Computed values

[r2SCAN meta-GGA] melt-quenched amorphous InGaZnO4 (quench rate 270 K/ps), Zn atom (bonded to 3 O and 1 H; to 4 O without the defect; 1.83 Å from the defect) at an O vacancy holding two H (charge 0; as two H on metals; the missing O was bonded to 1 In, 1 Ga and 2 Zn; nearest metals Ga at 1.9 Å, Zn at 2.1 Å, Zn at 3.1 Å, In at 3.3 Å and In at 3.4 Å) (remark: not checked against measurements; a learned potential made the glass; includes a lasting rearrangement of the glass; with the core hole its sign may differ): ΔEB(Zn 1s, initial state) with respect to the pristine-film Zn average = 0.62 eV, initial-state contribution to the Zn 1s binding energy shift, referenced to the same atom with no defect present = 0.29 eV
[r²SCAN-D4//PBE0-D3(BJ)] gas-phase reaction MoCl3(NMe2)2 → MoCl2(NMe2)2 + Cl (remark: a ground state's spin is unsure; the program warned about an electronic state): bond strength as the dissociation enthalpy at T = 298 K = 315.2 kJ mol⁻¹
[r²SCAN + spin-orbit coupling] Mg5Ga2 (space group Ibam), r2SCAN structure, axes c < a < b: ballistic conductance per unit area across the (001) plane = 0.470 ×10¹⁵ S/m², ballistic conductance per unit area across the (100) plane = 0.446 ×10¹⁵ S/m², ballistic conductance per unit area across the (010) plane = 0.483 ×10¹⁵ S/m², ballistic conductance per unit area across the (110) plane = 0.472 ×10¹⁵ S/m², ballistic conductance per unit area across the (101) plane = 0.475 ×10¹⁵ S/m², ballistic conductance per unit area across the (011) plane = 0.471 ×10¹⁵ S/m²
[r2SCAN meta-GGA] AlN (aluminum nitride), silicon in an interstitial position, in the lowest form on its migration path (remark: a rival form or path lies close; not checked against measurements): lowest eigenvalue of the elastic dipole tensor in charge state 0 (positive for lattice expansion) = 24.9 eV, intermediate principal elastic dipole component, charge 0 (sign convention: positive = expansive) = 28.3 eV, largest principal value of the elastic dipole tensor in charge state 0 (positive for lattice expansion) = 35.6 eV
[PBE0-D3(BJ)] gas-phase reaction SbCl2(SH) → SbCl2 + SH (remark: not checked against measurements): bond strength as the dissociation enthalpy at T = 298 K = 255.1 kJ mol⁻¹, ΔrS(298 K, 1 bar) = 146 J/(mol K)
[transition-state theory on rev-vdW-DF2//r²SCAN+rVV10] methylated amorphous SiO2 with 2.8 Si-CH3/nm² and 1.4 OH/nm² (model of SiOCH), (1,3-cyclohexadiene)(p-cymene)ruthenium adsorbed on a full inhibitor layer of acetic acid (bound by AcOH + OH* → C2H3O2* + H2O; 0.7 per nm²), 1.45 nm² cell (remark: not checked against measurements; one patch of a glass that a learned potential made; the slab may have a lower form; with estimated vibrations): base-10 logarithm of the rate constant for desorption of the intact molecule in s⁻¹ at 150 °C = 12.0
[harmonic transition-state theory on r²SCAN+rVV10//rev-vdW-DF2] SiH3OH_ads → SiH2OH_ads + H_ads step on the Ru/Si-terminated surface of CsCl-type RuSi(110) (remark: the same calculation in rev-vdW-DF2 missed its lab check on barriers; it probably has a faster way to split): base-10 logarithm of the forward reaction rate constant in s⁻¹ at 200 °C = 9.2, base-10 logarithm of the forward reaction rate constant in s⁻¹ at 300 °C = 9.9, base-10 logarithm of the forward reaction rate constant in s⁻¹ at 400 °C = 10.5, log₁₀(k_−1/s⁻¹), reverse step, per site with θ = 1 for each reacting adsorbate, T = 300 °C = 10.1, log10 of the reactive sticking coefficient at 300 °C = 0.0
[a collision-limit estimate on PBE0-D3(BJ)] the gas-phase reaction [Ga(OtBu)3]2 → 2 Ga(OtBu)3 (remark: not checked against measurements): common logarithm of an upper bound on the high-pressure-limit rate constant in s⁻¹ at 200 °C = -0.8, common logarithm of an upper bound on the high-pressure-limit rate constant in s⁻¹ at 300 °C = 2.9, common logarithm of an upper bound on the high-pressure-limit rate constant in s⁻¹ at 400 °C = 5.5
[DD-RSH-CAM] zincblende boron phosphide (space group F-43m), boron-site molybdenum: zero-phonon line for electron capture in charge state +1 = 1.15 eV, structural relaxation energy after a defect of charge +1 captures an electron = 0.12 eV, mean phonon energy ħω for electron capture at q = +1 = 66 meV, lower bound to the Huang-Rhys S factor for electron capture at a centre in charge state +1 = 1.8, classical CC-diagram barrier to nonradiative electron trapping by a defect of charge +1 = 2.16 eV, luminescence peak if a centre of charge +1 captures an electron radiatively = 1.03 eV
[harmonic transition-state theory on RPBE//rev-vdW-DF2] *Al(C2H5)Cl → *Al(C2H5) + *Cl on the Al/Rh-terminated RhAl(110) facet: base-10 logarithm of the forward reaction rate constant in s⁻¹ at 200 °C = 11.5, base-10 logarithm of the forward reaction rate constant in s⁻¹ at 300 °C = 11.8, base-10 logarithm of the forward reaction rate constant in s⁻¹ at 400 °C = 11.9, log₁₀(k_−1/s⁻¹), reverse step, per site with θ = 1 for each reacting adsorbate, T = 300 °C = 11.9
[r²SCAN+rVV10] one Au atom on substrate-free monolayer 1H-MoS2 with one vacant Mo site (remark: not checked against measurements; leaving the opening costs more): through-plane migration barrier across the sheet from the landing site = 0.07 eV, through-sheet diffusion barrier from the deepest site = 0.25 eV
[HSE06 hybrid DFT] Si (silicon), boron on a lattice site complexed with chromium in an interstitial position, in its lowest form at each charge: minimum principal component of the elastic dipole tensor, charge state +1, Fermi level at the valence band maximum (positive for expansion) = -7.9 eV, elastic dipole P_mid (intermediate eigenvalue, positive for outward expansion of the crystal), charge +1, EF = VBM = -4.4 eV, most positive principal value of the elastic dipole tensor for charge state +1, Fermi level pinned at the VBM (positive for an expansive defect) = -2.8 eV
[r²SCAN+rVV10//rev-vdW-DF2] orthorhombic TiSi2 (titanium disilicide) (space group Fddd), (110) surface plane, outer planes as cut: Si2/Si2/Ti2/Si2 at depths of 0.0/0.7/1.4/2.1 Å, axes: 4.8 × 8.3 × 8.5 Å (remark: not checked against measurements): surface energy (at mid-range chemical potentials) = 2.00 J m-2
[DFT (PBEsol)] Cu(100) with Pt in a quarter of its top layer (remark: the added element's arrangement is assumed): E_vac − EF = 5.01 eV
[r2SCAN meta-GGA] bixbyite indium(III) oxide, oxygen-site sulfur, net spin 1 μB at charge +1 and 0 μB at charge 0 (remark: one charge is never the lowest (negative U); from an extrapolated curve; such values missed their lab check): E(q = +1, Req of q = 0) − E(q = +1, Req of q = +1) = 0.61 eV, Huang–Rhys factor on the q = +1 potential energy surface, starting from the q = 0 structure = 21
[r2SCAN meta-GGA] dangling bond on a silicon atom with two Si and one O nearest neighbors, in the vicinity of the interface of the Si(001)/SiO2/HfO2 stack, 0.5 Å into the Si from interface 4, the lower (001) face of Si against SiO2, total charge 0, reaction: Si-H → bare Si + H on a nearby anion (remark: one path at one site in one model; the end is hardly a minimum; the products have a lower arrangement; only H's modes are counted, with one too many at the saddle; the same calculation in HSE06 missed its lab check): ΔZPE of the forward barrier for H = -0.025 eV, ZPE correction to Ea,fwd with D in place of H = -0.017 eV, ZPVE correction to the reverse reaction barrier with H = -0.051 eV, ZPVE correction to the reverse reaction barrier with D = -0.036 eV, reaction-energy shift from zero-point motion for ¹H = 0.027 eV, ZPE(final state) − ZPE(initial state), D isotope = 0.019 eV
[DFT (PBEsol)] (Zn, Zr)-codoped w-AlN with Zn on 4.17% and Zr on 4.17% of cation sites, stress-free, one quasi-random Al44Zn2Zr2N48 cell, single domain (remark: not checked against measurements): piezoelectric tensor component e33 = 1.73 C/m², piezoelectric tensor component e31 = -0.65 C/m², piezoelectric tensor component e15 = -0.35 C/m², effective thin-film piezoelectric coefficient e31,f = -1.26 C/m²
[HSE06 on r²SCAN+rVV10 geometries] (100) 180° domain wall in orthorhombic Pca21 HfO2, with the tetragonal pattern kept and the polar layers in register, at -2% biaxial strain across the polar axis (remark: not checked against measurements): computed energy gap (of a single domain, on the supercell's k-mesh) = 6.10 eV, computed energy gap (with the walls, on the supercell's k-mesh) = 5.95 eV, valence-band offset relative to a single domain = 0.06 eV, CBM shift with respect to the single domain = -0.10 eV
[r²SCAN+rVV10] perovskite modification of BaZrO3, (001) film at -1% biaxial strain, space group I4/mcm, pseudocubic axes a ≤ b (remark: this method missed its lab check; r2SCAN+rVV10 missed a lab check of how strain shifts anatase's soft mode): soft-mode frequency ωs in the a direction = 125 cm^-1, wavenumber of the soft transverse optical phonon polarised along b = 125 cm^-1, soft-mode frequency along the c axis = 126 cm^-1, a-axis soft-mode contribution normalized to the a-axis ionic dielectric constant = 0.41, soft-mode share of the b-axis lattice permittivity = 0.41, fractional soft-mode contribution to ε_ion along c = 0.48
[r²SCAN + T-matrix and Boltzmann transport] alpha-gallium(III) oxide (space group R-3c), gallium-site carbon, charge +1, C relaxed off the site, no free-carrier scattering, averaged over directions (remark: this method missed its lab check on dopants that give free carriers; the defect's scattering is probably a little low): defect concentration for a 10% reduction in lattice thermal conductivity at 300 K = 4.1e+19 cm⁻³, defect concentration for a 50% reduction in lattice thermal conductivity at 300 K = 6.3e+20 cm⁻³
[B2GP-PLYP-D3(BJ)//ωB97X-D3(BJ)] gaseous ZrHCl2⁻, triplet, anion of: dichlorohydridozirconium (remark: the singlet is spin-contaminated, so the true gap may differ much; a ground state's spin is unsure): electronic energy difference (singlet minus triplet) = 0.06 eV
[RPBE on r²SCAN+rVV10 geometries] one Cd atom on free-standing graphene with a six-atom hole (one ring) (remark: the same calculation in r2SCAN+rVV10 missed its lab check): binding energy at the most stable site, relative to the free atom (positive = bound) = 2.85 eV, energy of the most strongly bound site measured from the adatom state on the pristine sheet = -2.96 eV
[ωB97M-V/SMD//B3LYP-D4] HF attack on a SiH2(OH)-Ge(SiH3)3 cluster representing SiGe with Si–Ge bond rupture in aqueous medium, 3 further explicit waters, etchant at 1 mol/L, associative path (remark: this method missed its lab check; the change with temperature is unreliable; ωB97M-V's barriers for Ge and SiGe are far above those from measured etch rates): Gibbs free energy barrier at 80 °C (largest rise from the reactants or any preceding minimum) = 64.2 kJ mol⁻¹, decadic logarithm of the Eyring–Polanyi rate per bond in s⁻¹ at 80 °C with etchant at 1 mol dm⁻³ = 3.4
[ωB97M-V/SMD//B3LYP-D4 with no outer waters] aqueous conversion of [Mn(H2O)6]²⁺ (octahedral, sextet) to [Mn(H2O)5]²⁺ (trigonal bipyramidal, sextet), balanced by liquid water (remark: not checked against measurements): standard Gibbs energy change at 25 °C = 18.7 kJ mol⁻¹
[collision-limit rate theory on ωB97M-V//ωB97X-D3(BJ)] the gas-phase ligand exchange ScBr3 + BH3 → ScHBr2 + BH2Br (remark: not checked against measurements; no saddle was found, and the real rate may be far lower; the pair may be trapped as a complex): upper limit to log₁₀ k at 100 °C (high-pressure limit, k in cm³ molecule⁻¹ s⁻¹) = -25.7, upper limit to log₁₀ k at 200 °C (high-pressure limit, k in cm³ molecule⁻¹ s⁻¹) = -21.8, upper limit to log₁₀ k at 300 °C (high-pressure limit, k in cm³ molecule⁻¹ s⁻¹) = -19.2, upper limit to log₁₀ k at 400 °C (high-pressure limit, k in cm³ molecule⁻¹ s⁻¹) = -17.4
[r²SCAN+rVV10] α-SnO (space group P4/nmm), interstitial C: C–Sn nearest-neighbour bond length for charge -2 = 2.04 Å
[r²SCAN + Landauer transport] Mn solute at the fcc Rh Σ5 (001) twist boundary, substituting for Rh, 1.38 solute atoms per nm² (remark: this method missed its lab check on pure metals' clean boundaries; what a magnetic solute adds depends strongly on the functional; may not be converged): ΔγGB (specific resistance change from the clean GB) = 0.045 fΩ m², specific resistance = 0.443 fΩ m², electron reflection coefficient R (mean) = 51.3 %, Landauer–Büttiker conductance per unit area = 1.159 ×10¹⁵ S/m²
[DFT (PBEsol)] orthorhombic NiBi3 (space group Pnma), r2SCAN structure, axes b < a < c (remark: without dispersion, so weakly bound layers or chains may lie too far apart): (ρ₀λ)_a, constant mean free path = 36.8 ×10⁻¹⁶ Ω m², b-axis ρ₀λ figure of merit in the constant-mean-free-path approximation = 13.3 ×10⁻¹⁶ Ω m², ρ₀λ product along c (constant mean free path approximation) = 32.0 ×10⁻¹⁶ Ω m², ρ0λ from the directionally averaged conductivity in the constant-mean-free-path approximation = 22.4 ×10⁻¹⁶ Ω m²
[rev-vdW-DF2] Mo(CH2CHCH2)_ads → Mo_ads + CH2CHCH2_ads on molybdenum (111) (remark: this method missed its lab check): activation energy from the adsorbed reactant = 0.60 eV
[r2SCAN meta-GGA] Fe replacing Ga, plus added H, near the interface of an amorphous Al2O3 layer on amorphous InGaZnO4, 2.3 Å into the amorphous InGaZnO4 from interface 1 (remark: one site in one model; includes a wider rearrangement of the stack; not checked against measurements): binding energy (positive if bound) relative to interstitial H 4.7 Å into the amorphous InGaZnO4, Fermi level at the VBM of amorphous InGaZnO4 = -0.13 eV, binding energy of H relative to interstitial H at 4.7 Å into the amorphous InGaZnO4, positive for bound, EF at the a-InGaZnO4 midgap = 0.03 eV, H dissociation energy to interstitial H 4.7 Å into a-InGaZnO4, EF at the CBM of a-InGaZnO4 = 0.26 eV
[ωB97M-V//ωB97X-D3(BJ)] gaseous PtH2⁻, anion of: platinum dihydride: ground-state 2S + 1 value = 2
[LC-ωPBE-D3(BJ)/SMD//B3LYP-D4] aqueous reaction H9FN6Si4 (SMILES F[Si]12N[SiH]3N[SiH](N[SiH](N3)N1)N2) + H2O → H11FN6OSi4 (SMILES N[SiH]1N[SiH]2N[SiH](N1)N[Si](O)(F)N2), undissociated molecules at 1 mol/L in pure water, no explicit solvent (remark: checked against only a few measurements): Gibbs free energy change for the reaction at 25 °C = -86.7 kJ mol⁻¹